| crystal | system | functional | remark | segregation energy ΔE_seg from a bulk Ir substitutional site (negative if bound) [eV] |
|---|---|---|---|---|
| sigma-5 (210)[001] symmetric tilt grain boundary in fcc Ir with In impurity | substituting for Ir 2.8 Å from the boundary plane, one solute atom per 0.83 nm² | r2SCAN | this method missed its lab check | -0.26 |